r2SCAN+rVV10 gives the reaction O-H* + MoCl5 → O-MoCl4* + HCl at a full inhibitor layer of (dimethylamino)dimethyl(3,3,3-trifluoropropyl)silane (bound by SiMe2(C2H4CF3)(NMe2) + H* → SiC5H10F3* + C2H7N; 2.1 per nm²), less one molecule per cell, on amorphous SiO$_2$ with 4.1 OH/nm² (surface cell area 1.45 nm²) (remark: one patch of a glass that a learned potential made; the slab has a lower form) a QTAIM charge of the reacting O atom at the transition state of -1.38 e, a QTAIM charge of the reacting H atom at the transition state of 0.51 e, a QTAIM charge of the reacting Mo atom at the transition state of 2.19 e and a QTAIM charge of the reacting Cl atom at the transition state of -0.48 e.